{"compound": "bare (0001) face of ruthenium", "system": "reaction Ni(dmap)2 → C10H23N2NiO2* + H* (by C-H scission; Ni(dmap)2 = bis(1-dimethylamino-2-propoxo)nickel), in-plane cell area 1.57 nm², pressure of the gas 10 Pa", "method": "transition-state theory on r2SCAN+rVV10", "remark": "this method missed its lab check on sticking probabilities; with estimated vibrations", "log10 of the back-reaction rate constant in s⁻¹ at 250 °C": 2.4, "log10 γ (γ = reaction probability per collision) at 250 °C": 0.0}
{"compound": "bare (111) face of copper", "system": "reaction Ru(C6H6)(chd) → C12H13Ru* + H* (by C-H scission; Ru(C6H6)(chd) = (benzene)(1,3-cyclohexadiene)ruthenium) at a full inhibitor layer of aniline (bound by aniline → C6H6N* + ½ H2; 5.4 per nm²), less one molecule per cell,, 1.48 nm² surface unit cell", "method": "r2SCAN+rVV10", "remark": "not checked against measurements; a surface atom is drawn up, over an unknown barrier", "E(adsorbed products) − E(separated reactants) [eV]": 2.61}
{"compound": "TiN(100) (clean surface)", "system": "Mo(CO)6 adsorbed on a full inhibitor layer of CF3COOH (bound by CF3COOH → C2O2F3* + ½ H2; 5.6 per nm²), less one molecule per cell,, 1.78 nm² surface unit cell", "method": "transition-state theory on rev-vdW-DF2//r2SCAN+rVV10", "remark": "not checked against measurements; with estimated vibrations", "Arrhenius activation energy E_a,des for desorption of the intact molecule, T = 250 °C [eV]": 0.43, "log10 of the first-order rate constant for molecular desorption in s⁻¹ at 150 °C": 11.2, "log10 of the first-order rate constant for molecular desorption in s⁻¹ at 250 °C": 12.2, "log10 of the first-order rate constant for molecular desorption in s⁻¹ at 350 °C": 12.9}
{"compound": "a-HfO2 with a surface OH coverage of 6.7 per nm²", "system": "reaction O-[C4H12NSi]* + Hf(NMe2)4 → O-Hf(NMe2)3* + [C4H12NSi]NMe2 (Hf(NMe2)4 = tetrakis(dimethylamido)hafnium) at a full inhibitor layer of bis(dimethylamino)dimethylsilane (bound by SiMe2(NMe2)2 + H* → SiC4H12N* + C2H7N; 1.7 per nm²), in-plane cell area 1.19 nm², pressure of the gas 10 Pa", "method": "transition-state theory on optB88-vdW//r2SCAN+rVV10", "remark": "not checked against measurements; a higher saddle may lie on the way; an unconfirmed saddle; one patch of a glass that a learned potential made; other bonds change too; with estimated vibrations", "log10 of the surface reaction rate constant relative to the adsorbed state, k in s⁻¹, T = 250 °C": -8.3}
{"compound": "W(110), with half a layer of O in threefold hollows (2×1)", "system": "tetrakis(dimethylamido)hafnium adsorbed, 1.13 nm² cell", "method": "r2SCAN+rVV10", "remark": "the adsorbed molecule has a nearly broken bond", "shortest adsorbate–surface Hf–W distance (Hf of the adsorbate, W of the surface) [Å]": 3.13}
{"compound": "a-SiO2 with a surface OH coverage of 4.1 per nm²", "system": "reaction O-H* + Ru(EtCp)2 → O-Ru(EtCp)* + EtCpH (Ru(EtCp)2 = bis(ethylcyclopentadienyl)ruthenium) at a full inhibitor layer of acetylacetone (enol) (bound by Hacac → C5H7O2* + H*; 0.7 per nm²), in-plane cell area 1.45 nm², pressure of the gas 10 Pa", "method": "transition-state theory on r2SCAN+rVV10", "remark": "not checked against measurements; one patch of a glass that a learned potential made; the slab has a lower form; with estimated vibrations", "log10 A (s⁻¹) for desorption of the gaseous product at 250 °C": 20.5}